Q: What does r2SCAN meta-GGA give for the neutral hafnium vacancy in ZrHfAs2S2 (#5) (30 atoms/cell)?
A: The average outward displacement of the defect's nearest neighbors is 0.016 Å and the maximum host-atom displacement is 0.188 Å.

Task: estimate the r2SCAN meta-GGA result for a neutral As-on-B antisite (site 1 of 5) in Ga3B5N4As4 (Cm) (32-atom cell).
Answer: average outward displacement of the defect's nearest neighbors 0.168 Å and maximum host-atom displacement 0.229 Å

Q: What does r2SCAN meta-GGA give for the neutral magnesium vacancy in PdTiMg (#129) (54 atoms/cell)?
A: The average outward displacement of the defect's nearest neighbors is 0.015 Å and the maximum host-atom displacement is 0.074 Å.

Q: What does r2SCAN meta-GGA give for a neutral In vacancy (site 4 of 5) in In5GaP3As3 (Pm) (24-atom cell)?
A: The average outward displacement of the defect's nearest neighbors is -0.153 Å and the maximum host-atom displacement is 0.279 Å.

Q: What does r2SCAN meta-GGA give for the neutral germanium vacancy in Al3RhLa3Ge2 (#157) (27 atoms/cell)?
A: The average outward displacement of the defect's nearest neighbors is -0.020 Å and the maximum host-atom displacement is 0.128 Å.

Task: estimate the r2SCAN meta-GGA result for neutral gallium on the gold site in Ga2AuSe4 (#111) (28 atoms/cell).
Answer: average outward displacement of the defect's nearest neighbors -0.122 Å and maximum host-atom displacement 0.172 Å

Task: estimate the HSE06 hybrid DFT result for the neutral sulfur vacancy in Rb4SSe (#166) (24 atoms/cell).
Answer: average outward displacement of the defect's nearest neighbors 0.136 Å and maximum host-atom displacement 0.151 Å

Q: What does r2SCAN meta-GGA give for a neutral Sb-on-Sc antisite (5-fold site) in Sc3ZrSb2 (P-4m2) (24-atom cell)?
A: The average outward displacement of the defect's nearest neighbors is 0.094 Å and the maximum host-atom displacement is 0.108 Å.

Task: estimate the r2SCAN meta-GGA result for the neutral aluminum vacancy (site 6 of 6) in Al3N2As (#156) (36 atoms/cell).
Answer: average outward displacement of the defect's nearest neighbors 0.218 Å and maximum host-atom displacement 2.193 Å

Q: What does r2SCAN meta-GGA give for a neutral F vacancy in SrPdF6 (R-3) (32-atom cell)?
A: The average outward displacement of the defect's nearest neighbors is -0.361 Å and the maximum host-atom displacement is 0.838 Å.

Task: estimate the r2SCAN meta-GGA result for the neutral copper vacancy (site 1 of 2) in Cu4AgF8 (#12) (26 atoms/cell).
Answer: average outward displacement of the defect's nearest neighbors 0.128 Å and maximum host-atom displacement 0.714 Å

Task: estimate the r2SCAN meta-GGA result for the neutral antimony vacancy (site 2 of 2) in Al4PAsSb2 (#156) (32 atoms/cell).
Answer: average outward displacement of the defect's nearest neighbors -0.115 Å and maximum host-atom displacement 0.762 Å

Q: What does r2SCAN meta-GGA give for the neutral zinc vacancy in GaZnAg6 (#123) (32 atoms/cell)?
A: The average outward displacement of the defect's nearest neighbors is -0.012 Å and the maximum host-atom displacement is 0.056 Å.

Q: What does r2SCAN meta-GGA give for a neutral Ti-on-Ir antisite in TiIr2Ga (P4/mmm) (32-atom cell)?
A: The average outward displacement of the defect's nearest neighbors is 0.014 Å and the maximum host-atom displacement is 0.069 Å.

Q: What does r2SCAN meta-GGA give for the neutral zinc vacancy in ZnCu6Pt (#123) (32 atoms/cell)?
A: The average outward displacement of the defect's nearest neighbors is -0.031 Å and the maximum host-atom displacement is 0.034 Å.

Task: estimate the r2SCAN meta-GGA result for the neutral indium vacancy in In2Pd7Sr3 (#12) (36 atoms/cell).
Answer: average outward displacement of the defect's nearest neighbors -0.052 Å and maximum host-atom displacement 0.560 Å